Simulation summary

crystal	symmetry	functional	result	lab value
MgLi₂SbS₄	I-42m	PET-OMat-S (machine-learned potential)	elastic constant C44 12.46 GPa; Poisson's ratio (Hill average) 0.385; longitudinal speed of sound in a polycrystal 4.339 km/s; transverse speed of sound in a polycrystal 1.877 km/s; elastic Debye temperature 220.8 K	-
Zn₂Hg₄STe₅	P3m1	Stillinger-Weber (force field)	elastic constant C44 15.49 GPa; Poisson's ratio (Hill average) 0.342; longitudinal speed of sound in a polycrystal 3.149 km/s; transverse speed of sound in a polycrystal 1.541 km/s; elastic Debye temperature 165.4 K	-
Ga2SnS	I-42d	DFT-PBEsol	elastic constant C44 33.84 GPa; highest zone-centre vibration of the computed cell 258.6 cm⁻¹; Poisson's ratio (Hill average) 0.287; longitudinal speed of sound in a polycrystal 4.176 km/s; transverse speed of sound in a polycrystal 2.283 km/s; elastic Debye temperature 260.3 K	-
HfZrAsP	R3m	PET-OMat-S (machine-learned potential)	elastic constant C44 106.6 GPa; Poisson's ratio (Hill average) 0.260; longitudinal speed of sound in a polycrystal 5.301 km/s; transverse speed of sound in a polycrystal 3.019 km/s; elastic Debye temperature 373.2 K	-
Sc₃NiAu₂	P4/mmm	PET-OMat-S (machine-learned potential)	elastic constant C44 47.38 GPa; Poisson's ratio (Hill average) 0.344; longitudinal speed of sound in a polycrystal 4.148 km/s; transverse speed of sound in a polycrystal 2.020 km/s; elastic Debye temperature 255.9 K	-
LiNaAg₂I₄	I-42m	PET-MAD-S 1.6 (machine-learned potential)	elastic constant C44 4.90 GPa; highest zone-centre vibration of the computed cell 273.7 cm⁻¹; energy of mixing from LiAg3I4 and LiNa3I4 in the I-42m structure 2.642 meV/atom; Poisson's ratio (Hill average) 0.411; longitudinal speed of sound in a polycrystal 2.346 km/s; transverse speed of sound in a polycrystal 0.913 km/s	-
SrZn₄Si₃	P4/mmm	PET-OMat-S (machine-learned potential)	elastic constant C44 50.66 GPa; Poisson's ratio (Hill average) 0.246; longitudinal speed of sound in a polycrystal 4.934 km/s; transverse speed of sound in a polycrystal 2.864 km/s; elastic Debye temperature 356.8 K	-
Pb₂BO₃Br	P321	PET-OMAD-S (machine-learned potential)	elastic constant C44 12.41 GPa; Poisson's ratio (Hill average) 0.302; longitudinal speed of sound in a polycrystal 2.779 km/s; transverse speed of sound in a polycrystal 1.479 km/s; elastic Debye temperature 180.1 K	-
RbIrSe₂	R3m	SevenNet-l3i5 (machine-learned potential)	elastic constant C44 19.44 GPa; Poisson's ratio (Hill average) 0.320; longitudinal speed of sound in a polycrystal 3.540 km/s; transverse speed of sound in a polycrystal 1.820 km/s; elastic Debye temperature 207.1 K	-
HfWN₂	P-6m2	PET-OMAD-S (machine-learned potential)	elastic constant C44 56.99 GPa; Poisson's ratio (Hill average) 0.362; longitudinal speed of sound in a polycrystal 5.231 km/s; transverse speed of sound in a polycrystal 2.434 km/s; elastic Debye temperature 353.0 K	-
MgCuN	P4₂/mmc	DFT-PBEsol	elastic constant C44 37.16 GPa; Poisson's ratio (Hill average) 0.291; longitudinal speed of sound in a polycrystal 6.634 km/s; transverse speed of sound in a polycrystal 3.599 km/s; elastic Debye temperature 519.2 K	-
scandium oxysulphide	P-3m1	SevenNet-0 (machine-learned potential)	elastic constant C44 64.91 GPa; Poisson's ratio (Hill average) 0.309; longitudinal speed of sound in a polycrystal 7.621 km/s; transverse speed of sound in a polycrystal 4.006 km/s; elastic Debye temperature 557.5 K	-
Cd₂HgZnSe₄	P-4m2	Stillinger-Weber (force field)	elastic constant C44 29.45 GPa; Poisson's ratio (Hill average) 0.294; longitudinal speed of sound in a polycrystal 3.806 km/s; transverse speed of sound in a polycrystal 2.057 km/s; elastic Debye temperature 229.3 K	-
LuRhF6	R-3	SevenNet-0 (machine-learned potential)	elastic constant C44 33.32 GPa; Poisson's ratio (Hill average) 0.159; longitudinal speed of sound in a polycrystal 3.131 km/s; transverse speed of sound in a polycrystal 1.993 km/s; elastic Debye temperature 263.5 K	-
AlGeP	R3m	SevenNet-0 (machine-learned potential)	elastic constant C44 22.97 GPa; Poisson's ratio (Hill average) 0.340; Vickers hardness (empirical estimate) 4.071 GPa; longitudinal speed of sound in a polycrystal 5.750 km/s; transverse speed of sound in a polycrystal 2.829 km/s; elastic Debye temperature 340.3 K	-
AuMgBi	P3m1	PET-OMat-S (machine-learned potential)	elastic constant C44 5.48 GPa; Poisson's ratio (Hill average) 0.388; longitudinal speed of sound in a polycrystal 2.408 km/s; transverse speed of sound in a polycrystal 1.032 km/s; elastic Debye temperature 119.5 K	-
LaCo₂Ga₂B	P4/mmm	PET-OMat-S (machine-learned potential)	elastic constant C44 74.85 GPa; Poisson's ratio (Hill average) 0.266; longitudinal speed of sound in a polycrystal 5.090 km/s; transverse speed of sound in a polycrystal 2.875 km/s; elastic Debye temperature 383.5 K	-
Pb4CdSe5	R-3m	GFN1-xTB (tight binding)	elastic constant C44 32.55 GPa; Poisson's ratio (Hill average) 0.345; longitudinal speed of sound in a polycrystal 3.519 km/s; transverse speed of sound in a polycrystal 1.710 km/s; elastic Debye temperature 193.4 K	-
RuAgBi₂O₆	R3	SevenNet-l3i5 (machine-learned potential)	elastic constant C44 22.47 GPa; Poisson's ratio (Hill average) 0.378; longitudinal speed of sound in a polycrystal 3.266 km/s; transverse speed of sound in a polycrystal 1.445 km/s; elastic Debye temperature 197.9 K	-
CsLiZnO2	P3m1	PET-OMAD-S (machine-learned potential)	elastic constant C44 29.28 GPa; Poisson's ratio (Hill average) 0.273; longitudinal speed of sound in a polycrystal 4.697 km/s; transverse speed of sound in a polycrystal 2.623 km/s; elastic Debye temperature 357.5 K	-
Ag₉Au	P4/mmm	EAM (force field)	elastic constant C44 46.64 GPa; Poisson's ratio (Hill average) 0.368; longitudinal speed of sound in a polycrystal 3.604 km/s; transverse speed of sound in a polycrystal 1.647 km/s; elastic Debye temperature 214.8 K	-
AcCuTeO₆	P312	MACE-MPA-0 (machine-learned potential)	elastic constant C44 46.09 GPa; Poisson's ratio (Hill average) 0.340; longitudinal speed of sound in a polycrystal 4.978 km/s; transverse speed of sound in a polycrystal 2.451 km/s; elastic Debye temperature 337.8 K	-
Hf₂PtS₄Se₂	P3m1	PET-OMat-S+D3(BJ) (machine-learned potential)	elastic constant C44 16.72 GPa; Poisson's ratio (Hill average) 0.223	-
γ-molybdenum monocarbide	P-6m2	PET-OMAD-S (machine-learned potential)	elastic constant C44 210.7 GPa; highest zone-centre vibration of the computed cell 590.4 cm⁻¹; Poisson's ratio (Hill average) 0.231; longitudinal speed of sound in a polycrystal 8.293 km/s; transverse speed of sound in a polycrystal 4.905 km/s; elastic Debye temperature 746.9 K	MoC (hexagonal): Poisson's ratio = 0.204; MoC (phase not stated): Debye temperature = 620 K
CaZn₃O₄	P-43m	DFT-PBEsol	elastic constant C44 41.32 GPa; Poisson's ratio (Hill average) 0.393; longitudinal speed of sound in a polycrystal 5.798 km/s; transverse speed of sound in a polycrystal 2.432 km/s; elastic Debye temperature 349.1 K	-
Rb₃K₂AgSb₂	R-3m	PET-OMAD-S+D3(BJ) (machine-learned potential)	elastic constant C44 4.49 GPa; Poisson's ratio (Hill average) 0.292; longitudinal speed of sound in a polycrystal 2.698 km/s; transverse speed of sound in a polycrystal 1.461 km/s; elastic Debye temperature 148.4 K	-
ZrAu₂	I4/mmm	PET-OMAD-S (machine-learned potential)	elastic constant C44 63.53 GPa; Poisson's ratio (Hill average) 0.383	-
MgCd₂HgSe₄	I-42m	PET-MAD-S 1.6 (machine-learned potential)	elastic constant C44 22.49 GPa; Poisson's ratio (Hill average) 0.352; longitudinal speed of sound in a polycrystal 3.491 km/s; transverse speed of sound in a polycrystal 1.669 km/s; elastic Debye temperature 183.2 K	-
ordered Hf₀.₅Zr₁.₅Au	P4mm	PET-OMAD-S (machine-learned potential)	elastic constant C44 69.95 GPa; Poisson's ratio (Hill average) 0.378; longitudinal speed of sound in a polycrystal 3.776 km/s; transverse speed of sound in a polycrystal 1.671 km/s; elastic Debye temperature 205.7 K	-
In5AlP6	P-4m2	GFN1-xTB (tight binding)	elastic constant C44 34.70 GPa; Poisson's ratio (Hill average) 0.329; Vickers hardness (empirical estimate) 4.032 GPa; longitudinal speed of sound in a polycrystal 4.960 km/s; transverse speed of sound in a polycrystal 2.505 km/s; elastic Debye temperature 283.8 K	-
TaVIr₂	I-4m2	PET-OMat-S (machine-learned potential)	elastic constant C44 121.4 GPa; Poisson's ratio (Hill average) 0.331; longitudinal speed of sound in a polycrystal 4.824 km/s; transverse speed of sound in a polycrystal 2.426 km/s; elastic Debye temperature 327.4 K	-
LaZrAg₂Sb₂	P-3m1	SevenNet-0 (machine-learned potential)	elastic constant C44 23.95 GPa; Poisson's ratio (Hill average) 0.422; longitudinal speed of sound in a polycrystal 3.617 km/s; transverse speed of sound in a polycrystal 1.330 km/s; elastic Debye temperature 155.4 K	-